Computed values

compound	space group	case	theory	result
Ga₂Se₃ (0001) surface	P6₁22	12.8 Å thick film	DFT (PBEsol)	mean distance to the nearest neighbour 2.399 Å; distance between the film's outermost nuclei 10.29 Å; shortest distance between two atoms 2.361 Å
ordered In₀.₅Ga₀.₅N	-	(11-20) film, slab thickness of about 8 Å, indexed in the ordered cell, In atoms nearest the surface replaced with Al	DFT-LDA	mean distance to the nearest neighbour 1.898 Å; height between the outermost atoms 6.655 Å; distance from a replaced site to the nearest atom of the rest of the film 1.788 Å
Cd2HgS2Te	P3m1	(11-20) surface, 8.6 Å film	r2SCAN meta-GGA	mean distance to the nearest neighbour 2.543 Å; distance between the film's outermost nuclei 7.641 Å
B2CTe	R3m	sheet, 2 layers	rev-vdW-DF2	mean distance to the nearest neighbour 1.794 Å; height between the outermost atoms 9.146 Å; mean spacing of the layers 6.074 Å
MoGeSi	I4mm	(100) surface, 8.2 Å film	DFT (PBE)	mean distance to the nearest neighbour 2.599 Å; distance between the film's outermost nuclei 6.694 Å; shortest distance between two atoms 2.536 Å
MgO	Fm-3m	(110) surface, 10.5 Å film	DFT (PBE)	mean distance to the nearest neighbour 2.066 Å; distance between the film's outermost nuclei 8.927 Å; shortest distance between two atoms 2.019 Å
In₃As₂Sb (11-20) surface	P3m1	8.8 Å thick film	DFT (PBEsol)	mean distance to the nearest neighbour 2.656 Å; distance between the film's outermost nuclei 7.670 Å; shortest distance between two atoms 2.613 Å
Na₂KAsO₄ (100) surface	I-42m	8.6 Å thick film	r2SCAN meta-GGA	mean distance to the nearest neighbour 1.953 Å; distance between the film's outermost nuclei 7.567 Å; shortest distance between two atoms 1.677 Å
InVC2	R3m	(11-20) surface, 6.8 Å film	DFT (PBEsol)	mean distance to the nearest neighbour 1.914 Å; distance between the film's outermost nuclei 5.497 Å; shortest distance between two atoms 1.785 Å
NiPdGe₂ (100) surface	Pmn2₁	5.2 Å thick film	DFT (PBEsol)	mean distance to the nearest neighbour 2.352 Å; distance between the film's outermost nuclei 3.530 Å; shortest distance between two atoms 2.298 Å
CaBGeP	P4/nmm	(100) surface, 6.0 Å film	DFT (PBEsol)	mean distance to the nearest neighbour 2.212 Å; distance between the film's outermost nuclei 4.394 Å; shortest distance between two atoms 1.822 Å
IrSn2	Fm-3m	(110) surface, 9.0 Å film	DFT (PBEsol)	mean distance to the nearest neighbour 2.694 Å; distance between the film's outermost nuclei 6.856 Å; shortest distance between two atoms 2.646 Å
baddeleyite-type TaNO (001) surface	-	5.1 Å thick film	DFT-LDA	mean distance to the nearest neighbour 1.932 Å; distance between the film's outermost nuclei 4.595 Å; shortest distance between two atoms 1.902 Å
CSi3	R3m	(11-20) surface, 6.8 Å film	DFT (PBEsol)	mean distance to the nearest neighbour 1.982 Å; distance between the film's outermost nuclei 6.449 Å; shortest distance between two atoms 1.827 Å
MoSi2C3	Imm2	(010) surface, 19.3 Å film	DFT (PBE)	mean distance to the nearest neighbour 1.881 Å; distance between the film's outermost nuclei 17.78 Å; shortest distance between two atoms 1.772 Å
MnNiTe2	R3m	sheet, 2 layers	rev-vdW-DF2	mean distance to the nearest neighbour 2.561 Å; height between the outermost atoms 10.67 Å; mean spacing of the layers 6.869 Å
Hf₂N₂O (001) surface	C2/c	9.6 Å thick film	r2SCAN meta-GGA	mean distance to the nearest neighbour 2.026 Å; distance between the film's outermost nuclei 8.351 Å; shortest distance between two atoms 1.937 Å
IrCu2Al3	Cmmm	(100) surface, 8.4 Å film	DFT (PBEsol)	mean distance to the nearest neighbour 2.535 Å; distance between the film's outermost nuclei 6.573 Å; shortest distance between two atoms 2.476 Å
BiNaS₂ (11-20) surface	R-3m	4.0 Å thick film	DFT (PBEsol)	mean distance to the nearest neighbour 2.569 Å; distance between the film's outermost nuclei 1.660 Å; shortest distance between two atoms 2.517 Å
alpha-GaLiO₂ (11-20) surface	-	5.8 Å thick film	DFT (PBEsol)	mean distance to the nearest neighbour 1.913 Å; distance between the film's outermost nuclei 4.400 Å; shortest distance between two atoms 1.839 Å
InGaTe2	R-3m	(11-20) surface, 8.5 Å film	DFT (PBEsol)	mean distance to the nearest neighbour 2.793 Å; distance between the film's outermost nuclei 6.896 Å; shortest distance between two atoms 2.678 Å
TaC	-	(110) film, ca. 8 Å thick, outermost tantalum exchanged for tungsten	r2SCAN meta-GGA	mean distance to the nearest neighbour 2.000 Å; height between the outermost atoms 6.927 Å; distance from a replaced site to the nearest atom of the rest of the film 1.944 Å
BaZnAsF	P4/nmm	(100) surface, 4.2 Å film	DFT (PBEsol)	mean distance to the nearest neighbour 2.484 Å; distance between the film's outermost nuclei 2.702 Å; shortest distance between two atoms 2.463 Å
CdI2-type NiO₂	-	sheet, 1L	PBE+D3(BJ)	mean distance to the nearest neighbour 1.881 Å; height between the outermost atoms 1.896 Å; lattice constant a 2.814 Å
In2O3	Pbcn	(010) surface, 5.6 Å film	DFT (PBE)	mean distance to the nearest neighbour 2.095 Å; distance between the film's outermost nuclei 4.815 Å; shortest distance between two atoms 2.019 Å
orthorhombic PtSi (001) surface	-	9.0 Å thick film	DFT (PBE)	mean distance to the nearest neighbour 2.422 Å; distance between the film's outermost nuclei 8.044 Å; shortest distance between two atoms 2.390 Å
ilmenite NbLiO₃ (10-11) surface	-	4.3 Å thick film	DFT (PBE)	mean distance to the nearest neighbour 1.865 Å; distance between the film's outermost nuclei 3.578 Å; shortest distance between two atoms 1.778 Å
Al₂AsBi (11-20) surface	P3m1	6.4 Å thick film	DFT (PBEsol)	mean distance to the nearest neighbour 2.521 Å; distance between the film's outermost nuclei 5.074 Å; shortest distance between two atoms 2.432 Å
InScYN₃ (010) surface	Imm2	7.1 Å thick film	DFT (PBE)	mean distance to the nearest neighbour 2.297 Å; distance between the film's outermost nuclei 4.725 Å; shortest distance between two atoms 2.231 Å
VCrBr6	-	sheet	DFT (PBE)	mean distance to the nearest neighbour 2.526 Å; height between the outermost atoms 2.904 Å; lattice constant a 6.493 Å; mean distance from Cr to its 6 nearest neighbours 2.523 Å; mean distance from V to its 6 nearest neighbours 2.547 Å
SnZr₃S₈	P-3m1	sheet, 2-layer	PBE+D3(BJ)	mean distance to the nearest neighbour 2.568 Å; height between the outermost atoms 8.732 Å; mean spacing of the layers 5.778 Å
CdAl2	Immm	(100) surface, 7.2 Å film	DFT (PBEsol)	mean distance to the nearest neighbour 2.769 Å; distance between the film's outermost nuclei 5.832 Å; shortest distance between two atoms 2.718 Å